elpasolite Cs2LiYCl6 (Fm-3m) by r²SCAN+rVV10 => frequency of the lowest Γ-point optical mode 53 cm⁻¹, highest zone-centre vibrational frequency including the LO shift 306 cm⁻¹, average frequency ω_avg of the polar lattice vibrations 111 cm⁻¹
NaSnSbTe3 (P3m1) by r²SCAN+rVV10 => frequency of the lowest Γ-point optical mode 47 cm⁻¹, highest zone-centre vibrational frequency including the LO shift 178 cm⁻¹
CaZn2P2 (P-3m1) by r²SCAN+rVV10 => frequency of the lowest Γ-point optical mode 93 cm⁻¹, highest zone-centre vibrational frequency including the LO shift 347 cm⁻¹
NaAgAs2Te4 (R-3m) by r²SCAN+rVV10 => frequency of the lowest Γ-point optical mode -34 cm⁻¹, highest zone-centre vibrational frequency including the LO shift 193 cm⁻¹
Tl2ZnGeTe4 (I-42m) by r²SCAN+rVV10 => frequency of the lowest Γ-point optical mode 25 cm⁻¹, frequency of the highest phonon mode 233 cm⁻¹
CdCl (Immm) by r²SCAN+rVV10 => frequency of the lowest Γ-point optical mode 25 cm⁻¹, highest zone-centre vibrational frequency including the LO shift 232 cm⁻¹
BiSeI (P21/m) by r²SCAN+rVV10 => frequency of the lowest Γ-point optical mode 23 cm⁻¹, highest zone-centre vibrational frequency including the LO shift 178 cm⁻¹
Sn2SeI2 (P-3m1) by r²SCAN+rVV10 => frequency of the lowest Γ-point optical mode 41 cm⁻¹, highest zone-centre vibrational frequency including the LO shift 158 cm⁻¹, average frequency ω_avg of the polar lattice vibrations 42 cm⁻¹
Be2P2O7 (C2/m) by r²SCAN+rVV10 => frequency of the lowest Γ-point optical mode 112 cm⁻¹, highest zone-centre vibrational frequency including the LO shift 1338 cm⁻¹
ZnGeP2S6 (R3) by r²SCAN+D4 => frequency of the lowest Γ-point optical mode 17 cm⁻¹, highest zone-centre vibrational frequency including the LO shift 594 cm⁻¹, minimum eigenvalue of the static dielectric tensor 12.37
Hf3Hg2B4 (P-3m1) by r²SCAN+rVV10 => frequency of the lowest Γ-point optical mode 45 cm⁻¹, frequency of the highest optical mode at q = 0 neglecting LO–TO splitting 783 cm⁻¹
Pb5Bi2O4F8 (I4/mmm) by r²SCAN+rVV10 => frequency of the lowest Γ-point optical mode 26 cm⁻¹, highest zone-centre vibrational frequency including the LO shift 488 cm⁻¹, minimum eigenvalue of the static dielectric tensor 18.79